antimony-doped Hf0.5Zr0.5O2 in the polar Pca2_1 phase, Sb on 12.5% of cation sites with compensating V_O on 3.12% of O sites (fully relaxed, one Hf14Zr14Sb4O62 SQS, lowest unconstrained polarization switching pathway found for 32 f.u.) was studied in r²SCAN+rVV10, where its cell volume per cation at the saddle point equals 34.26 Å3 and its calculated energy gap (at the transition state) equals 2.79 eV. wurtzite ZnO with Mg on 16.7% of the cation sites ((0001) film at +3% biaxial strain, one quasi-random Zn40Mg8O48 cell) was studied in r²SCAN+rVV10, where its unit-cell volume per cation site equals 23.94 Å3, its c/a equals 1.499, its average internal parameter u equals 0.3997 and its mean in-plane stress (tensile positive) equals 5.7 GPa. Within r²SCAN+rVV10, polar orthorhombic (Pca21) ZrO2 with Si on 6.25% of the cation sites ((111)-oriented film at +1% epitaxial strain, biaxial, one Zr30Si2O64 special quasirandom structure, uniform switching in which polar layers become spacers and vice versa) (remark: the polar phase is strongly distorted) is found to have a cell volume per cation at the saddle point of 34.07 Å3 and a calculated energy gap (at the transition state) of 4.38 eV. Within r²SCAN+rVV10, calcium-doped Hf0.5Zr0.5O2 in the polar Pca2_1 phase, Ca on 6.25% of cation sites with compensating V_O on 3.12% of O sites ((111)-oriented film at 0% biaxial strain, single Hf15Zr15Ca2O62 special quasirandom structure) is found to have a unit-cell volume per cation site of 33.85 Å3, an average anion off-centring along the polar direction, relative to the fluorite sites of 0.264 Å and a mean in-plane stress (tensile positive) of 0.1 GPa.